DFT results

Task: estimate the r2SCAN on HSE06 geometries result for the zinc-zinc pair (ZnAl–ZnAl) in α-Al2O3 (charge -1, spin 1/2, about C1 symmetry, nucleus: O with 3 Al at 1.82 to 1.92 Å and 1 Zn at 1.95 Å, 2.65 Å from the atom with the most spin) (remark: HSE06, which gave the structure, may spread the hole too far; in a test radical the isotropic part was over 25% off the all-electron value).
Answer: isotropic ¹⁷O hyperfine coupling a -4.14 MHz and axial ¹⁷O hyperfine coupling b (A∥ = a + 2b) -4.41 MHz

Task: estimate the HSE06 hybrid DFT result for C on O's site near the interface of amorphous HfO2 on amorphous InGaZn4O7 (0.2 Å into the amorphous HfO2 from interface 1) (remark: one site in one model; a metastable level; includes a wider rearrangement of the stack; an unsure charge correction; its depth differs with its charge; this method missed its lab check).
Answer: transition level above valence band of amorphous InGaZn4O7 (+5/+4) 1.40 eV

Q: What does r2SCAN meta-GGA give for interstitial Si near the interface of Si4O5N2 on Si(001) (4.4 Å into the amorphous Si4O5N2 from interface 1, bonded to 1 N + 1 O at charge +2, bonded to 1 H + 1 N + 1 O + 1 Si at charge 0) (remark: one site in one model; one charge is only metastable; the same calculation in HSE06 missed its lab check)?
A: The transition level above valence band of Si (+2/+1) is -0.66 eV.

Task: estimate the r2SCAN+rVV10 result for the W/o-ZrO2/W stack in short circuit ((001)-oriented Pca2_1 film, (110)-oriented metal) (8 cation planes thick, bcc W strained to fit the film, abrupt single-domain model, polarization counted from cubic fluorite, with 1/2 N added for each outermost cation at its top interface, polarized away from the top interface, at the interface that the polarization points away from) (remark: not checked against measurements).
Answer: areal density of contacts from the film's N to the electrode's W 11.3 per nm², shortest length of contacts from the film's N to the electrode's W 1.99 Å, mean length of contacts from the film's N to the electrode's W 2.08 Å, areal density of contacts from the film's O to the electrode's W 18.8 per nm², shortest length of contacts from the film's O to the electrode's W 2.04 Å and mean length of contacts from the film's O to the electrode's W 2.17 Å

Task: estimate the RPBE + defect scattering theory result for the vacancy-oxygen pair (Va(Zr)–O(i)) in hexagonal Zr4Al3 (P6/mmm, hexagonal) (vacant Zr 2e position) (remark: not checked against measurements).
Answer: residual resistivity in the dilute limit (averaged over directions) 44.2 μΩ cm per at.%

Q: What does LDA on PBEsol geometries give for randomly placed Ta atoms on Al sites in CuAl2 (I4/mcm) (2.9 per 100 lattice sites, or 4% of the Al sites)?
A: The density of states at the Fermi level is 0.34 states/(eV atom).

Q: What does r2SCAN ΔSCF on r2SCAN+rVV10 geometries give for a Cl atom (bonded to Nb; Cl-Nb 2.34 Å) of intact adsorbed NbCl5 on Ir(111), with a quarter layer of O in fcc hollows (2×2) (coverage 0.98 per nm²) (remark: its lab check passed, but had no case like this; partly dissociated, with a bond stretched by over 18%; at best metastable, as a reacted form is lower; a bond of the surface opens)?
A: The core-level Cl 2p3/2 binding energy (from the Fermi level, calibrated to one measured line) is 197.27 eV.

Q: What does transition-state theory with Eckart tunneling on PW6B95-D3(BJ)//ωB97X-D3(BJ) give for the gas-phase protolysis Nb((CH3)3CN)(N(CH3)2)3 + CH3OH → Nb((CH3)3CN)(N(CH3)2)2(CH3O) + HN(CH3)2 (remark: the same calculation in ωB97M-V missed its lab check on rates; overstated, as the saddle lies below the reactants)?
A: The log10 of the rate constant in cm³ molecule⁻¹ s⁻¹ (100 °C, high-pressure limit) is -13.0, the log10 of the rate constant in cm³ molecule⁻¹ s⁻¹ (200 °C, high-pressure limit) is -13.4, the log10 of the rate constant in cm³ molecule⁻¹ s⁻¹ (300 °C, high-pressure limit) is -13.6 and the log10 of the rate constant in cm³ molecule⁻¹ s⁻¹ (400 °C, high-pressure limit) is -13.7.

Task: estimate the LAK on r2SCAN geometries result for an O atom (bonded to 2 Ga and 2 Zn; 3.04 Å from the defect) at interstitial H (charge +1; as a hydroxyl; nearest metals Zn at 2.4 Å, Ga at 2.7 Å, Zn at 2.8 Å, Ga at 2.8 Å and Zn at 2.9 Å) in low-density a-InGaZnO4 model with ρ = 5.53 g·cm⁻³ (remark: such values missed their lab check; a learned potential made the glass).
Answer: quadrupole coupling C_Q of ¹⁷O -3.92 MHz

Task: estimate the RPBE//r2SCAN+rVV10 result for the reaction O-AlCl2* + H2O2 → O-AlCl(OOH)* + HCl (co-reactant's ligand exchange; following O-H* + AlCl3 → O-AlCl2* + HCl; the grafted Al is bonded to one O and one OH of the surface) on α-cristobalite SiO2(101) with a single-silanol density of 4.9 nm⁻² (1.63 nm² supercell) (remark: not checked against measurements).
Answer: adsorption energy before reaction (negative if bound) -0.43 eV, reaction energy (from the separated reactants to the separated products) 0.25 eV, reaction energy (from the separated reactants to the adsorbed products, before desorption) 0.20 eV and desorption energy of the gaseous product 0.06 eV

Q: What does r2SCAN molecular dynamics give for the recoil ejection of F from the surface of fluorinated rutile SnO2(110), with 4.7 terminal F and 4.7 bridging F per nm² (outward normal impulse on an outermost fluorine atom bound to 1 surface tin atom, recoil energy 4.687 eV, one trajectory in a 1.29 nm² simulation cell at 0 K)?
A: The greatest force pulling the F back is 3.72 eV/Å, the rise of the F at the greatest force is 0.53 Å, the angle of its flight from the normal (as the F comes clear) is 0 degrees, the kinetic energy of its lateral motion (as the F comes clear) is 0.00 eV, the kinetic energy of the slab (as the F comes clear) is 0.14 eV and the largest displacement in the slab (as the F comes clear) is 0.28 Å.

Q: What does ωB97M-V/SMD//B3LYP-D4 with no outer waters give for aqueous complex formation ([Au(C2H4O2)(OH)(H2O)2]^2+ + C2H3O2^- = [Au(C2H3O2)2(H2O)2]^+ + H2O) (ligand, in any protonation state: acetate) (remark: this method missed its lab check; the method's mean absolute error on like measurements is 9.3 log units)?
A: The log10 of the binding constant at 25 °C is 18.7 and the standard Gibbs energy of reaction at 25 °C is -106.8 kJ/mol.

Task: estimate the HSE06 hybrid DFT result for S on Ge's site in diamond-cubic Ge (Fd-3m) (at the measured lattice, charge +1, Td symmetry, atom: the defect's S, with 4 Ge as neighbours) (remark: the cell may be too small).
Answer: single-atom (Einstein) wavenumber (stiffest axis, with all other atoms held, 64-site cell, one k-point) 196 cm-1

Q: What does HSE06 hybrid DFT give for Gd,Ge-codoped polar orthorhombic (Pca2_1) Hf0.5Zr0.5O2 with Gd on 6.25% and Ge on 3.12% of the cation sites and compensating vacancies on 1.56% of the O sites (zero pressure, one Zr15Hf14Gd2GeO63 SQS) (remark: not checked against measurements)?
A: The lattice constant a is 5.269 Å, the lattice constant b is 5.070 Å and the lattice constant c is 5.102 Å.

Q: What does RPBE give for a 4-atom Mg cluster on Cu(100) (lowest form found, unreacted with the surface) (remark: the same calculation in r2SCAN+rVV10 missed its lab check)?
A: The binding energy per atom against isolated adatoms (positive if bound) is 0.11 eV, the energy per atom relative to the bulk metal is -0.12 eV, the binding energy per atom against free atoms (positive if bound) is 1.45 eV and the energy to split into adsorbed clusters of 2 and 2 atoms is 0.15 eV.

Task: estimate the rev-vdW-DF2 result for the reaction Rh(C2H4)2(acac)* → Rh(CH3C(O)CHC(CH2)O)(C2H4)2* + H* on Rh(211) precovered with 7.3 CO per nm² (1.78 nm² cell, acac: acetylacetonate) (remark: this method missed its lab check on clean surfaces' barriers; it binds differently on the clean surface).
Answer: energy of the transition state less that on the clean surface, both relative to the gas 1.38 eV

Q: What does RPBE on rescaled r2SCAN geometries give for a free-standing 0.64 nm thick (110) film of HfN (Fm-3m) (4 atomic layers, 300 K, current along [1-10]) (remark: not checked against measurements; functionals differ widely on its moments; another spin state competes)?
A: The ballistic conductance per width is 6.25 G₀/nm, the ballistic conductance per cross-sectional area is 0.752 ×10¹⁵ S/m², the ratio to the bulk's ballistic conductance per area is 0.665, the ratio to the bulk's conductivity (at the same constant relaxation time) is 0.389 and the share of the ballistic conductance in the majority spin channel is 62 %.

Task: estimate the r2SCAN meta-GGA result for Ag on Ru's site in amorphous Ru50Ti50 (mean over sites) (remark: this method missed its lab check; a learned potential made the glass; only 2 sites gave a value; sites were chosen for an easy hop of the host's atom).
Answer: activation energy of the vacancy hop relative to Ru's own (barrier difference less binding) -0.45 eV

Task: estimate the r2SCAN+rVV10 on r2SCAN geometries result for one impact of a neutral 25 eV Ar atom on bare Si(100)-p(2×2) surface with asymmetric dimers (incident at 75° from the normal, on a line that passes 0.90 Å from Si at the top and 1.96 Å from Si 0.7 Å below the top, slab at 0 K) (remark: not checked against measurements; one trajectory, not a mean; too near zero to tell its sign).
Answer: lasting energy change (of the relaxed slab and whatever left it, at rest, over the untouched slab and the free projectile) 0.24 eV

Q: What does ωB97M-V/SMD//B3LYP-D4 give for the first intermediate in the aqueous cleavage of the Si-N bond of SiF2-NH in the ring SiF2NH(SiH2NH) (a cluster model of silicon nitride) by water (3 further explicit waters, in pure water, associative path; at this point: adduct)?
A: The Si-N Wiberg bond order (bond to the leaving group) is 0.59, the intrinsic atomic orbital charge on the central Si is 1.89 e, the intrinsic atomic orbital charge on the leaving N is -1.19 e and the Si-O Wiberg bond order (new bond) is 0.53.

Q: What does HSE06 (partly with r2SCAN force constants) + T-matrix and Boltzmann transport give for interstitial C in zinc-blende InP (F-43m) (neutral, 2 unpaired electrons, 1e20 defects/cm³) (remark: the same calculation in r2SCAN missed its lab check; leaves out scattering by the defect's spin or reorientation; rough, as an atom is too loosely held to be harmonic)?
A: The mean phonon-defect scattering rate from the force-constant change alone (0.5 THz) is 0.089 ns⁻¹, the mean phonon-defect scattering rate from the force-constant change alone (1 THz) is 2.4 ns⁻¹, the mean phonon-defect scattering rate from the force-constant change alone (1.5 THz) is 62 ns⁻¹, the mean phonon-defect scattering rate from the force-constant change alone (2 THz) is 46 ns⁻¹ and the mean phonon-defect scattering rate from the force-constant change alone (3 THz) is 45 ns⁻¹.

Q: What does HSE06 hybrid DFT give for the sodium-sodium pair (NaMg–NaMg) in MgO (charge 0, spin 1, about D2h symmetry, nucleus: Mg with 6 O at 2.07 to 2.20 Å, 4.5 Å from the atom with the most spin, mean of 4 alike) (remark: HSE06, which gave the structure, may spread the hole too far)?
A: The quadrupole coupling eQVzz/h of ²⁵Mg is 3.56 MHz, the field-gradient asymmetry η is 0.21 and the net spin on the atom (in its Voronoi cell) is 0.001 electrons.

Task: estimate the RPBE result for As at the coincidence interface of Cu(111) with β-Si3N4(0001) (one solute atom per 0.50 nm², matched at 9:1 surface cells, rotated by 0°, Si3N4 strained by -0.3% and -0.3%) (remark: the same calculation in r2SCAN missed its lab check; an idealized interface, with no sites tried inside the Si3N4; the conductor would break within itself first; the fracture surfaces are metastable).
Answer: Rice-Wang change in the work of separation per solute atom (negative if embrittling) (solute on the Cu fracture surface) -0.79 eV

Task: estimate the PBEsol ΔSCF on r2SCAN+rVV10 geometries result for a C atom (bonded to 3 H and N; one of 8 alike) of intact adsorbed Zr(NMe2)4 on pristine aluminum (111) substrate (coverage 0.91 × 10¹⁴ cm⁻²) (remark: its lab check passed, but had no case like this).
Answer: core-level C 1s binding energy (from the Fermi level, calibrated to one measured line) 285.75 eV